Calculated properties

HSE06 gives GaB4As3PSb [P1] a mean distance from As to its 3 nearest neighbours of 2.090 Å.